First-principles data

Sn2CGe [P63mc], (10-10) surface, 16.9 Å film | r2SCAN | electron work function: 4.7 eV
Hf2TiC3 [P-3m1, No. 164], zirconium at the titanium position (Zr_{Ti}), 1 in 4 | r2SCAN | density of states N(E) averaged over approximately E_F ± 0.4 eV: 0.127 states/eV per atom
Ge2SiN4 [Pm], neutral Ge vacancy (site 1 of 4), 42-atom cell | r2SCAN | total spin magnetic moment of the cell: 4 μ_B | largest on-site spin moment: 0.626 μ_B
HfZrGe2O8 [I-4, No. 82], fluorine at the oxygen position (F_{O}) (site 1 of 2), 1 in 16 | PBEsol | total spin magnetic moment of the cell: 1 μ_B | largest on-site spin moment: 0.235 μ_B
InAl2AsSb2 [P3m1], (11-20) surface, 8.7 Å film | r2SCAN | IP: 5.1 eV
ReSTe [F-43m] | HSE06 | computed direct band gap: 1.124 eV
RuNiAl2(110) [P4/mmm, No. 123], 6.3 Å film | PBEsol | mean NN distance: 2.492 Å | z_max − z_min of the slab's atomic positions: 4.236 Å | minimum interatomic distance: 2.417 Å
TiO2, thin (100)-oriented layer, about 9 Å thick, with Te for the outermost O | RPBE | density of states N(E) averaged over approximately E_F ± 0.2 eV: 0.406 states/eV per atom